Calculated properties

Within r2SCAN, Tl$_{3}$VO$_{4}$ (space group Imm2) (remark: without LO-TO splitting) is found to have a highest-frequency Γ mode without LO–TO splitting of 833 cm⁻¹.
Within r2SCAN, Hg2ZnS3 (space group P3m1) (remark: without LO-TO splitting) is found to have a highest-frequency Γ mode without LO–TO splitting of 321 cm⁻¹.
Within r2SCAN+rVV10, HfSbS$_{4}$ (space group C2/m) (remark: has imaginary modes; without LO-TO splitting) is found to have a highest-frequency Γ mode without LO–TO splitting of 333 cm⁻¹.
Cu$_{3}$TaTe$_{3}$S (space group R3m) was studied in r2SCAN+rVV10 (remark: without LO-TO splitting), where its highest-frequency Γ mode without LO–TO splitting equals 398 cm⁻¹.
Nb$_{5}$Se$_{4}$ (space group I4/m) was studied in r2SCAN (remark: has imaginary modes; without LO-TO splitting), where its highest-frequency Γ mode without LO–TO splitting equals 259 cm⁻¹.
LuCrO$_{3}$ (space group Pnma) was studied in r2SCAN+U (remark: without LO-TO splitting), where its highest-frequency Γ mode without LO–TO splitting equals 701 cm⁻¹.
CuZnRhF$_{6}$ (space group P4$_{2}$nm) was studied in r2SCAN (remark: without LO-TO splitting), where its highest-frequency Γ mode without LO–TO splitting equals 517 cm⁻¹.
fluorite-type PtSn2 (space group Fm-3m) was studied in r2SCAN (remark: without LO-TO splitting), where its highest-frequency Γ mode without LO–TO splitting equals 145 cm⁻¹.
Ba$_{2}$Si$_{3}$O$_{8}$ (space group P2$_{1}$) was studied in r2SCAN (remark: without LO-TO splitting), where its highest-frequency Γ mode without LO–TO splitting equals 1163 cm⁻¹.
Mn$_{3}$SnC (space group Pm$\bar{3}$m) was studied in r2SCAN (remark: without LO-TO splitting), where its highest-frequency Γ mode without LO–TO splitting equals 555 cm⁻¹.
ZnGeAsP (space group R3m) was studied in r2SCAN (remark: without LO-TO splitting), where its highest-frequency Γ mode without LO–TO splitting equals 380 cm⁻¹.
Within r2SCAN+rVV10, SrTeSe$_{2}$ (space group Pm) (remark: without LO-TO splitting) is found to have a highest-frequency Γ mode without LO–TO splitting of 200 cm⁻¹.
Rb$_{2}$MnCl$_{6}$ (space group Fm$\bar{3}$m) was studied in r2SCAN+U+rVV10 (remark: without LO-TO splitting), where its highest-frequency Γ mode without LO–TO splitting equals 349 cm⁻¹.
Li3CeSb2 (space group P-3m1) was studied in r2SCAN (remark: without LO-TO splitting), where its highest-frequency Γ mode without LO–TO splitting equals 373 cm⁻¹.
LiBrO$_{4}$·3H$_{2}$O (space group P6$_{3}$mc) was studied in r2SCAN+rVV10 (remark: without LO-TO splitting), where its highest-frequency Γ mode without LO–TO splitting equals 3682 cm⁻¹.
Within r2SCAN, BaSn(SO$_{4}$)$_{2}$ (space group P$\bar{3}$) (remark: has imaginary modes; without LO-TO splitting) is found to have a highest-frequency Γ mode without LO–TO splitting of 1165 cm⁻¹.
Within r2SCAN, AgSbF$_{6}$ (space group Ia$\bar{3}$) (remark: has imaginary modes; without LO-TO splitting) is found to have a highest-frequency Γ mode without LO–TO splitting of 638 cm⁻¹.
Within r2SCAN+U, Bi$_{2}$MnTiO$_{6}$ (space group Pm) (remark: has imaginary modes; without LO-TO splitting) is found to have a highest-frequency Γ mode without LO–TO splitting of 726 cm⁻¹.
Ba$_{2}$Sc$_{2}$O$_{5}$ (space group Ima2) was studied in r2SCAN (remark: without LO-TO splitting), where its highest-frequency Γ mode without LO–TO splitting equals 720 cm⁻¹.
Within r2SCAN, Ta$_{2}$O$_{5}$ (space group C2) (remark: has imaginary modes; without LO-TO splitting) is found to have a highest-frequency Γ mode without LO–TO splitting of 779 cm⁻¹.
Sc$_{8}$Te (space group P$\bar{6}$2m) was studied in r2SCAN (remark: without LO-TO splitting), where its highest-frequency Γ mode without LO–TO splitting equals 250 cm⁻¹.
Ge5As2Te8 (space group P-3m1) was studied in r2SCAN+rVV10 (remark: has imaginary modes; without LO-TO splitting), where its highest-frequency Γ mode without LO–TO splitting equals 188 cm⁻¹.
Within r2SCAN+rVV10, AsS$_{2}$ (space group C2/m) (remark: has imaginary modes; without LO-TO splitting) is found to have a highest-frequency Γ mode without LO–TO splitting of 486 cm⁻¹.
Within r2SCAN, BaPdCr$_{2}$O$_{8}$ (space group P$\bar{3}$) (remark: without LO-TO splitting) is found to have a highest-frequency Γ mode without LO–TO splitting of 952 cm⁻¹.